DFT results

When a (100)-oriented surface of NiTaB2 (Pnma) (top layer a half-occupied layer of Ni, then Ta) is calculated with DFT-r2SCAN, the E_surf is 3.2 J/m².

When a (111)-oriented surface of AlRh2Sc (Fm-3m) (top layer a half-occupied layer of Sc, then Rh) is calculated with DFT-r2SCAN, the electron work function is 3.0 eV.

When a (10-1)-oriented surface of Mn2O4B (P2_1/c) (top layer Mn2O3B, then O, from the bulk band edges) is calculated with r2SCAN+U, the valence band maximum below the vacuum level is 5.1 eV.

We ran r2SCAN+rVV10 with HSE06 band edges on interstitial oxygen (O_i) in PdGeO4 (C2/m) and found that its number of unpaired electrons (q = +2) is 0.00, its number of unpaired electrons (q = +1) is 1 and its number of unpaired electrons (q = 0) is 0.00.

When the tungsten-hydrogen pair (W_Hf–H_i) in m-HfO2 is calculated with DFT-HSE06, the complex binding energy for Fermi level at the host's own trapped hole's level (positive means attraction) is -0.28 eV, the complex binding energy for EF at midgap (positive means attraction) is -0.11 eV and the complex binding energy for neutral pair from neutral constituents (positive means attraction) is 2.10 eV.

When interstitial Te in AgInTe2 (I-42d) is calculated with DFT-HSE06, the charge-state transition level (+1/0) referenced to the VBM is 0.12 eV and the charge-state transition level (+1/0) under the CBM is 0.87 eV.

When a vacancy on the oxygen sublattice (V_O) in LaSb3O9 (Cmcm) (site 16h at 0.2 0.11 0.1, in the growth that favours it most) is calculated with r2SCAN with HSE06 band edges (remark: further charges may be stable), the charge-state +2 formation energy (EF at the VB maximum) is -2.26 eV, the charge-state +1 formation energy (EF at the VB maximum) is 0.06 eV and the charge-state 0 formation energy (EF at the VB maximum) is 2.31 eV.

When a random substitutional alloy of NixMg1−xMoO4 (x = 0.25) (P2/c) is calculated with DFT-HSE06, the calculated Eg is 3.6 eV.

We ran HSE06 on a learned potential's paths on oxygen vacancy (V_O) diffusion in Sc3YO6 (Ia-3) (ion charge: -2, path: the easiest) and found that its diffusion barrier is 0.66 eV.

We ran DFT-HSE06 on a (001)-oriented surface of ordered MgSe0.8S0.2 (Immm) (top layer a half-occupied layer of MgSe, then Se, from the bulk band edges) and found that its valence band maximum below the vacuum level is 5.6 eV.

We ran DFT-r2SCAN on a (11-20)-oriented surface of Ni12Y2As7 (P-6) (top layer Ni, then YAs (out of Y2As), Ni and NiAs) and found that its electron work function is 4.1 eV.

When a random substitutional alloy of Bi3.571Sb0.429GeTe7 (P-3m1) is calculated with r2SCAN+rVV10, the mixing enthalpy ΔH_mix is 0.2 meV/atom, the regular solution parameter Ω is 0.007 eV per shared site, the density ρ is 7.32 g cm⁻³ and the unit-cell volume increase over the Vegard value is 0.1 %.